According to HSE06 on r2SCAN+rVV10 geometries, a t-ZrO2 (110) slab in vacuum (P42/nmc, 6 cation layers) (indexed on a 3.6 × 3.6 × 5.2 Å cell, with 2 HCl taken up on each face per 26 Å² cell) (remark: not checked against measurements; it may have no barrier to the lower form; sensitive to the arrangement of H; only metastable; the k-mesh can miss a band edge) has an average ionization potential of the two surfaces of 8.73 eV, a mean of the top- and bottom-surface EAs of 3.92 eV and a theoretical bandgap (counting any surface states) of 4.8 eV.
At the HSE06 on r2SCAN+rVV10 geometries level, a t-Hf0.5Zr0.5O2 (112) slab in vacuum (P42/nmc, 3 cation layers) (indexed on a 3.6 × 3.6 × 5.2 Å cell, Hf and Zr in alternate planes, bare, held to its symmetry) (remark: this method missed its lab check; keeps its phase only while its symmetry is held; the k-mesh can miss a band edge) shows an ionisation energy from the bulk band edge (mean of both faces) of 7.24 eV.
According to r2SCAN+rVV10, a free-standing (001) slab of monoclinic (P21/c) HfO2 with 2 cation layers (with 2 × (O replaced by 2 F) on each face per 26 Å² cell) (remark: the same calculation in HSE06 missed its lab check; the k-mesh can miss a band edge) has an ionisation energy from the bulk band edge (mean of both faces) of 9.65 eV.
According to r2SCAN+rVV10, a suspended 6-cation-layer-thick TiO2 membrane cut parallel to the (112) plane of anatase (I41/amd) (at -2% biaxial strain, bare) (remark: the same calculation in HSE06 missed its lab check; the k-mesh can miss a band edge) has an ionisation energy from the bulk band edge (mean of both faces) of 8.14 eV.